Calculated properties

According to DFT (r2SCAN), a Zn atom (bonded to 4 O; 3.89 Å from the defect) at an O vacancy holding one H (charge -1; as H on metal; the missing O was bonded to 2 In and 1 Ga; nearest metals Ga at 1.6 Å, In at 1.7 Å, In at 2.4 Å, Zn at 3.3 Å and Zn at 3.7 Å) in amorphous 5:1:6 indium-gallium-zinc oxide (remark: such values missed their lab check; a learned potential made the glass; it may ionize in a larger cell; metals trap two of the electrons, and in HSE06 such forms are almost never as stable as charge +1) has a quadrupole coupling C_Q of ⁶⁷Zn of -23.5 MHz and a field-gradient asymmetry η of 0.29. At the PBE0-D3(BJ) on r²SCAN+rVV10 geometries level, the reaction Si-N + HBr → Si-Br + H-N of one molecule with one Si-N bond in amorphous SiOCN with 11% H (modelled as Si40O40N18C10H14) (at one 1.74 Å bond picked as typical, with the attacked Si bonded to 3 O and 1 N, and the leaving N to 1 H and 2 Si at angles of 107° and 139° to the bond) (remark: barely checked against measurements; the glass is a bond-switching model; probably about 0.2 eV too low, to judge by coupled cluster on molecules; the attacked bond doesn't fully break) shows a transition-state energy (relative to the free gas and the empty glass) of 1.75 eV and an activation barrier (from the molecule's lowest state beside the bond) of 2.26 eV. According to r²SCAN+rVV10, Ru on Cd's site in zinc-blende CdTe in F-43m has a distance from the Ru atom to its nearest neighbour, Te (charge -1) of 2.67 Å and a displacement of the Ru atom from the lattice site (charge -1) of 0.06 Å. At the r²SCAN on r²SCAN+rVV10 geometries level, a Ti atom (in Cl3Ti; bonded to 3 Cl, and to 2 N of the surface) of the adsorbed product of the step TiCl4 → TiCl3* + Cl* on bare AlN(10-10) (coverage 1.08 per nm²) (remark: the product may have lower forms) shows a Bader charge of Ti (ground state) of 1.97 e. According to ωB97M-V/SMD//B3LYP-D4 with 12 explicit outer waters plus a DLPNO-CCSD(T) correction found without them, Cd(C$_2$H$_4$NO$_2$)(H$_2$O)$_4$+ + C$_2$H$_4$NO$_2$- = Cd(C$_2$H$_4$NO$_2$)$_2$(H$_2$O)$_2$ + 2 H$_2$O (in aqueous solution) (ligand, in any protonation state: glycinate) (remark: the same calculation in ωB97M-V/SMD missed its lab check; the method's mean absolute error on like measurements is 2.3 log units) has a log10 of the binding constant at 25 °C of 3.2. According to RPBE//rev-vdW-DF2, MoOCl$_4$* → MoCl$_4$* + O* on Si-terminated Mo$_3$Si(110) with 8.9 Si/nm² preadsorbed (cell cross-section 1.35 nm^2) (remark: the surface itself rearranges; only an estimate, as no saddle converged) has an energy of the transition state relative to the gas-phase reactant of 0.17 eV. At the r²SCAN ΔSCF on r²SCAN+rVV10 geometries level, a surface Hf atom (bonded to 6 O, and to Br of the adsorbate; 1.3 Å below the adsorbate-free surface's top heavy atom; one of 2 alike) beside reacted Br2 (split into Br (on Hf) and Br (on O)) on clean (-111)-oriented monoclinic HfO$_2$ surface (surface coverage 0.76 nm⁻²) (remark: its lab check passed, but had no case like this; other products may be lower; less sure for a transition metal in a compound) shows a core-level Hf 4f7/2 binding-energy shift (relative to the substrate's own line) of 0.10 eV, an initial-state part of the Hf 4f7/2 shift (relative to the substrate's own line) of 0.10 eV and a final-state (screening) part of the Hf 4f7/2 shift (relative to the substrate's own line) of 0.00 eV. At the PBEsol on rescaled r²SCAN geometries level, a freestanding 1.16 nm (0001) film of Al$_3$Ir in P6$_3$/mmc (conduction along [1-100] at 300 K, slab of 9 atomic layers cleaved to leave Al 1.32 Å above the underlying Al/Ir plane on each face) (remark: not checked against measurements) shows a ballistic conductance per width of 5.95 G₀/nm, a ballistic conductance per cross-sectional area of 0.397 ×10¹⁵ S/m², a ratio to the bulk's ballistic conductance per area of 1.50, a ratio to the bulk's conductivity (at the same constant relaxation time) of 1.68 and a share of the ballistic conductance in the majority spin channel of 68 %. According to DFT (r2SCAN), amorphous indium aluminum oxide (In:Al = 2:1 in atomic ratio) with interstitial hydrogen (total charge -1, hydroxyl O with neighbours Al (1.80 Å) and In (2.20 Å), 1.54 Å between H and the next O) (remark: a learned potential made the glass; this method's wavenumbers just missed their lab check) has a harmonic O-H stretch wavenumber of 2889 cm-1, a O-H bond length of 1.003 Å and a Bader charge of H of 0.62 e. At the r²SCAN+rVV10 level, RuCp2 adsorbate on the bare Co(0001) surface (intact molecule, surface coverage 1.19 nm^-2) (remark: partly dissociated, with a bond stretched by over 18%; at best metastable, as a reacted form is lower in r2SCAN+rVV10) shows a shortest bond from adsorbate Ru to surface Co of 2.38 Å, a shortest bond from adsorbate C to surface Co of 2.03 Å, a largest change in Ru-C bond length on adsorption of 2.391 Å, a largest change in C-C bond length on adsorption of 0.101 Å and a largest change in C-H bond length on adsorption of 0.017 Å. At the r²SCAN+rVV10//rev-vdW-DF2 level, the reaction SiCl* → Cl* + Si* on Si-terminated tetragonal WSi2(112) precovered with 12.1 O per nm² (cell cross-section 1.24 nm^2) (remark: the same calculation in rev-vdW-DF2 missed its lab check on clean surfaces' barriers; the surface itself rearranges; the layer rearranges into a higher form than its reference, and a lower one may exist; an adsorbed state may be short-lived; the barrier may be far too high, as the path may not begin at the reactant's lowest pose; the saddle has no imaginary mode on a rigid slab; may include a further rebuilding of the surface) shows an activation barrier from the adsorbed reactant of 0.75 eV. According to binary-encounter-Bethe (BEB) theory on G0W0 levels//ωB97X-D3(BJ), gaseous TaHCl4 (name: tetrachlorohydridotantalum) (remark: not checked against measurements) has a total electron-impact ionization cross section at 100 eV of 17.4 Å², a total electron-impact ionization cross section at 200 eV of 13.5 Å², a total electron-impact ionization cross section at 500 eV of 7.73 Å² and a total electron-impact ionization cross section at 1000 eV of 4.64 Å². At the HSE06 on r²SCAN geometries level, an O atom (bonded to 4 In; 3.57 Å from the defect) at an O vacancy with one H 2.8 Å away (charge -1; as H on metal; the missing O was bonded to 3 In and 1 Ga; the metals nearest to the vacant site are Ga at 1.4 Å, In at 2.0 Å, In at 2.5 Å, In at 3.6 Å and Ga at 3.9 Å) in amorphous In-Ga-Zn oxide (In:Ga:Zn = 3:1:1) (remark: such values missed their lab check; a learned potential made the glass; metals trap two of the electrons, and in HSE06 such forms are almost never as stable as charge +1) shows a quadrupole coupling C_Q of ¹⁷O of -2.16 MHz. According to DFT (r2SCAN), a Ga atom (bonded to 5 O; 3.47 Å from the defect) at an O vacancy holding one H (charge -1; as H on metal; the missing O was bonded to 3 In and 1 Ga; nearest metals In at 1.9 Å, Ga at 2.1 Å, In at 2.1 Å, In at 2.6 Å and In at 3.3 Å) in amorphous In-Ga-O with In:Ga = 2:1 (remark: such values missed their lab check; a learned potential made the glass; the structure isn't a minimum in HSE06; it may ionize in a larger cell; metals trap two of the electrons, and in HSE06 such forms are almost never as stable as charge +1) has a quadrupole coupling C_Q of ⁷¹Ga of -14.3 MHz and a field-gradient asymmetry η of 0.60. At the rev-vdW-DF2 level, the reaction Ni(CH2CHCH2)(Cp)* → Ni(cyclo[CCHCHCHCH])(CH2CHCH2)* + H* on Ni/Si-terminated NiSi(111) precovered with 4.3 I per nm² (cell cross-section 1.16 nm^2) (remark: this method missed its lab check on clean surfaces' barriers; the barrier may be too high, as the path starts above the reactants' lowest state; the layer rearranges into a higher form than its reference, and a lower one may exist; it binds differently on the clean surface) shows an energy of the transition state less that on the clean surface, both relative to the gas of 0.92 eV. At the transition-state theory on rev-vdW-DF2//r²SCAN+rVV10 level, the reaction O-Co(iPr-amd)* + H2S → O-Co(SH)* + HiPr-amd (co-reactant's ligand exchange; following O-H* + Co(iPr-amd)2 → O-Co(iPr-amd)* + HiPr-amd; the grafted Co is bonded to one O and one OH of the surface; iPr-amd = N,N'-diisopropylacetamidinato) on hydroxylated α-cristobalite SiO$_2$(101) with 4.9 single silanols per nm² (periodic surface cell, 1.63 nm²) (remark: r2SCAN+rVV10 missed its lab check on barriers; the products lie above the transition state; the reference surface isn't in its lowest form; the reference surface relaxed to a lower form) shows a log10 of the rate of crossing the barrier in s⁻¹ (from the gas at 1 Torr, per free site, 300 °C) of 4.7, a log10 of the rate of crossing the barrier in s⁻¹ (from the gas at 1 Torr, per free site, 400 °C) of 4.2, a log10 of the rate constant of crossing the barrier in s⁻¹ (from the adsorbed state, 100 °C) of 11.3, a log10 of the rate constant of crossing the barrier in s⁻¹ (from the adsorbed state, 200 °C) of 11.4, a log10 of the rate constant of crossing the barrier in s⁻¹ (from the adsorbed state, 300 °C) of 11.5 and a log10 of the rate constant of crossing the barrier in s⁻¹ (from the adsorbed state, 400 °C) of 11.5.